Computed values

Calculations on a regular Si-Si bond near the interface of SiO2 on relaxed Si0.5Ge0.5(001) (0.5 Å into the Si0.5Ge0.5 from interface 1, at a site bonded to 1 Ge + 1 O + 2 Si) with HSE06 (remark: one site in one model; shallow levels aren't counted) yield a sole stable charge state within the Si0.5Ge0.5 band gap of 0.00 e.
With HSE06, we obtain for a Be–P defect pair (BeSi–PC) in 4H-silicon carbide (global-minimum configuration found for each charge state) (remark: not checked against measurements) a ΔV_rel (q = -1, E_F = E_V) of 9.2 Å³, a ΔV_rel (q = -1, E_F = E_C) of 8.8 Å³, a dΔE_f/dε for (001) in-plane biaxial strain (positive in tension), q = -1, ε_F = 0 at the VBM of -203 meV/%, a dE_f/dε for uniaxial stress ∥ [100] (ε > 0 in tension, q = -1, E_F = E_VBM, min. over orientations) of -86 meV/% and an upper limit over orientations of the formation energy vs. tensile strain slope, uniaxial stress along [100], charge -1, Fermi energy at the valence band edge of -78 meV/%.